First-principles data

r²SCAN predicts that tetragonal NiRuSi2 (#123) has an electronic density of states near the Fermi level (within about 0.2 eV) of 0.294 states/eV per atom and a mean Fermi speed of 5.190 10⁵ m/s. GGA-PBE gives the (100) surface of tetragonal Co2Si2Zr (#139) (5.6 Å film) an electronic density of states near the Fermi level (within about 0.2 eV) of 1.034 states/eV per atom. LDA predicts that the (11-20) surface of HfTaN2 (P-6m2) (9.0 Å film) has an electronic density of states near the Fermi level (within about 0.2 eV) of 0.479 states/eV per atom. GGA-PBEsol gives fluorite-type CoSi2 (Fm-3m) an electronic density of states near the Fermi level (within about 0.2 eV) of 0.346 states/eV per atom and a mean Fermi speed of 7.450 10⁵ m/s.